hybrid DFT (HSE06) gives HfPd2Cu [I4/mmm] a DOS near E_F (about ±0.2 eV) of 0.300 states/eV per atom and an average Fermi velocity of 6.841 10⁵ m/s.
DFT (r2SCAN) gives Cs2LiCrH6 [P-3m1] (ferromagnetic) a cell volume per atom of 17.0 A^3/atom.
hybrid DFT (HSE06) gives ordered InSn0.5Ge0.5S2 [P2/m] a theoretical VBM–CBM gap of 0.00 eV.
hybrid DFT (HSE06) predicts that Ba2SrTlO [P4/mmm] has a DOS near E_F (about ±0.2 eV) of 0.488 states/eV per atom, a G_Hill of 21.09 GPa, a Young's modulus E in the Hill approximation of 52.25 GPa, an elastic constant C11 of 53.85 GPa, an elastic constant C12 of 10.40 GPa and an elastic constant C13 of 29.79 GPa.
hybrid DFT (HSE06) gives Zr2TaS6 [C2/m] (remark: doubtful: it includes the strain energy of another functional's geometry) a formation energy from the elements of -1.50 eV per atom.
TPSSh gives ordered MoOI0.5Cl3.5 [P1] (biaxially strained by +1.5% in the (100) plane) a theoretical lowest direct bandgap of 1.223 eV.
HSE06+D3 predicts that CaAgTeBr [R-3m] (in the unit cell of CaAgTeI) has a theoretical VBM–CBM gap of 2.60 eV.
rev-vdW-DF2 gives Al2NP [R3m] (biaxially strained by +1.6% in the (10-10) plane) a R at 589 nm of 24.61 %, a RI at 589 nm of 2.960, an optical extinction coefficient at a wavelength of 589 nm of 0.156, a RI at 193 nm of 2.173 and an optical extinction coefficient at a wavelength of 193 nm of 2.215.
HSE06+D3(BJ) gives In2S2Te [R3m] ([0001] axis strained by -2.25%, remaining dimensions unchanged) a DOS near E_F (about ±0.2 eV) of 0.161 states/eV per atom.
MACE-MPA-0 (machine-learned potential) gives MoCo2Pt [I4/mmm] a cell volume per atom of 13.0 A^3/atom.
hybrid DFT (HSE06) predicts that TiWPt2Al4 [Pmm2] (biaxially strained by -1% in the (001) plane) has a theoretical VBM–CBM gap of 0.00 eV.
SevenNet-l3i5 (machine-learned potential) predicts that HfV4C5 [R-3m] has a bulk elastic modulus of 291 GPa.
PBEsol+U gives Cr2O3 [Immm] (↑↑↓) a largest on-site spin moment of 2.461 μ_B and a magnetic energy difference ΔE vs. the FM-start calculation of -13.72 meV per Cr atom. Measurements on Cr2O3 (corundum, R-3c) find an ordered moment of 2.8 μB (for Cr, neutron diffraction).
r2SCAN+D3(BJ) gives CB4Cl6O [R3m] (under +4.5% shear between [0001] and [11-20]) a ΔE vs. the undeformed cell of 0.522 meV per atom and a shear stress of 0.172 GPa.
DFT (r2SCAN) predicts that CsTe [P-62m] (at 0.5 GPa) has a cell parameter a of 10.45 Å, a unit-cell edge length c of 6.674 Å, a density ρ of 4.112 g/cc, a mean NN distance of 3.323 Å and an average distance from the Cs site to its 6 nearest neighbors of 3.874 Å.
HSEsol predicts that Fe2PtAl3 [P4/mmm] ([100] axis strained by +2%, remaining dimensions unchanged) has a net magnetization of 0.77 μB per atom.
hybrid DFT (HSE06) gives MgHgGe2P4 [I-4] (+2.4% uniaxial strain along [001]) a theoretical VBM–CBM gap of 1.89 eV.
SOGGA gives Ag5Si [Amm2] (+3% axial strain in the [100] direction) a DOS near E_F (about ±0.2 eV) of 0.309 states/eV per atom.
mBEEF predicts that Sn3SeTe2 [I4/mmm] (external pressure of 2 GPa) has a cell volume per atom of 29.0 A^3/atom.
DFT (r2SCAN) gives Hg2ZnS3 [P-3m1] a formation energy from the elements of -0.25 eV per atom.
GW (G₀W₀@PBEsol) gives C2N2S3 [Pnma] (at 4 GPa) a theoretical lowest direct bandgap of 4.246 eV.
hybrid DFT (HSE06) gives KYIn2I6 [R3] a cell volume per atom of 47.9 A^3/atom.
DFT (PBEsol) predicts that PdCo6 [C2/m] has a net magnetization of 1.49 μB per atom.
DSH gives YZrNO2 [I2_12_12_1] a theoretical VBM–CBM gap of 3.93 eV.